[DFT-LDA] PtNiS₂ [R3m, No. 160], neutral nickel-on-sulfur antisite (next to 3 Ni), 28-atom supercell: density of states within about 0.4 eV of the Fermi level = 0.608 states/eV per atom
[HSE03] Cd₅HgSTe₅ [P3m1, No. 156]: calculated widest gap near the Fermi level = 0.323 eV, calculated gap between filled and empty levels = 0.323 eV
[AM05] ScInAl₂O₆ [Cm, No. 8] (remark: doubtful): hole mass (harmonic mean over directions) = 2.977 m_e
[SCAN] Al2GaP2As [P3m1], (11-20) surface, 7.8 Å film: ionization energy = 5.7 eV